First-principles data

compound & symmetry & case & method & remark & result \\
\hline
o-HfO$_{2}$ & Pca2$_{1}$ & defect pair of a Ta dopant on a Hf site and a La dopant on a Hf site, charge-state-specific ground-state geometry & DD-r2SCAN & not checked against measurements & relaxation volume (charge 0) 10.9 Å³; slope of the formation energy with tensile biaxial strain in the (001) plane (charge 0) -219 meV/%; slope of the formation energy with tensile strain under uniaxial stress along [100] (charge 0) -69 meV/% \\
zinc-blende GaAs & F-43m & Sb on Ga's site, in its lowest form at each charge & HSE06 hybrid DFT & - & relaxation volume (charge +1, Fermi level at the valence band top) 18.0 Å³; relaxation volume (charge +1, Fermi level at the conduction band bottom) 36.8 Å³; slope of the formation energy with tensile biaxial strain in the (001) plane (charge +1, Fermi level at the valence band top) -93 meV/%; slope of the formation energy with tensile strain under uniaxial stress along [110] (charge +1, Fermi level at the valence band top) -46 meV/% \\
4H-SiC & - & defect pair of H at an interstitial site and a Mg dopant on a Si site, charge-state-specific ground-state geometry & DD-r2SCAN & not checked against measurements & relaxation volume (charge 0) 9.9 Å³; slope of the formation energy with tensile biaxial strain in the (001) plane (charge 0) -272 meV/%; slope of the formation energy with tensile strain under uniaxial stress along [100] (charge 0, minimum over orientations) -141 meV/%; slope of the formation energy with tensile strain under uniaxial stress along [100] (charge 0, maximum over orientations) -86 meV/% \\
alpha-quartz SiO$_{2}$ & P3$_{2}$21 & defect pair of Cu at an interstitial site and a Zr dopant on a Si site, charge-state-specific ground-state geometry & HSE06 hybrid DFT & not checked against measurements & relaxation volume (charge +1, Fermi level at the valence band top) 28.2 Å³; relaxation volume (charge +1, Fermi level at the conduction band bottom) 45.1 Å³; slope of the formation energy with tensile biaxial strain in the (001) plane (charge +1, Fermi level at the valence band top) -116 meV/%; slope of the formation energy with tensile strain under uniaxial stress along [100] (charge +1, Fermi level at the valence band top, minimum over orientations) -86 meV/%; slope of the formation energy with tensile strain under uniaxial stress along [100] (charge +1, Fermi level at the valence band top, maximum over orientations) 4 meV/% \\
θ-Al2O3 & C2/m & Mg on Al's site next to Si on Al's site, in its lowest form at each charge & HSE06 hybrid DFT & the pair may not be bound; not checked against measurements & relaxation volume (charge -2, Fermi level at the valence band top) 10.1 Å³; relaxation volume (charge -2, Fermi level at the conduction band bottom) -4.5 Å³; slope of the formation energy with tensile biaxial strain in the (001) plane (charge -2, Fermi level at the valence band top) -101 meV/%; slope of the formation energy with tensile strain under uniaxial stress along [100] (charge -2, Fermi level at the valence band top) -79 meV/% \\
monoclinic ZrO$_{2}$ & - & defect pair of an Al dopant on a Zr site and an Al dopant on a Zr site, charge-state-specific ground-state geometry & DD-r2SCAN & not checked against measurements & relaxation volume (charge 0) -9.1 Å³; slope of the formation energy with tensile biaxial strain in the (001) plane (charge 0) 401 meV/%; slope of the formation energy with tensile strain under uniaxial stress along [100] (charge 0) 74 meV/% \\
AlN & - & defect pair of a Zn dopant on an Al site and a Ca dopant on an Al site, charge-state-specific ground-state geometry & DD-r2SCAN & not checked against measurements & relaxation volume (charge -1, Fermi level at the valence band top) 15.8 Å³; relaxation volume (charge -1, Fermi level at the conduction band bottom) 8.8 Å³; slope of the formation energy with tensile biaxial strain in the (001) plane (charge -1, Fermi level at the valence band top) -494 meV/%; slope of the formation energy with tensile strain under uniaxial stress along [100] (charge -1, Fermi level at the valence band top) -176 meV/% \\
wurtzite GaN & P63mc & F on N's site next to S on N's site, in its lowest form at each charge & DD-r2SCAN & not checked against measurements & relaxation volume (charge +1, Fermi level at the valence band top) 18.1 Å³; relaxation volume (charge +1, Fermi level at the conduction band bottom) 24.1 Å³; slope of the formation energy with tensile biaxial strain in the (001) plane (charge +1, Fermi level at the valence band top) -329 meV/%; slope of the formation energy with tensile strain under uniaxial stress along [100] (charge +1, Fermi level at the valence band top, minimum over orientations) -182 meV/%; slope of the formation energy with tensile strain under uniaxial stress along [100] (charge +1, Fermi level at the valence band top, maximum over orientations) -15 meV/% \\
bixbyite Y$_{2}$O$_{3}$ & - & Ti dopant on an Y site, charge-state-specific ground-state geometry & DD-r2SCAN & not checked against measurements & relaxation volume (charge -1, Fermi level at the valence band top) -3.1 Å³; relaxation volume (charge -1, Fermi level at the conduction band bottom) -7.8 Å³ \\
beta-Ga$_{2}$O$_{3}$ & - & defect pair of a S dopant on an O site and a Mg dopant on a Ga site, charge-state-specific ground-state geometry & r2SCAN meta-GGA & not checked against measurements & relaxation volume (charge +3, Fermi level at the valence band top) 16.8 Å³; relaxation volume (charge +3, Fermi level at the conduction band bottom) 38.4 Å³; slope of the formation energy with tensile biaxial strain in the (001) plane (charge +3, Fermi level at the valence band top) -101 meV/%; slope of the formation energy with tensile strain under uniaxial stress along [100] (charge +3, Fermi level at the valence band top) 24 meV/% \\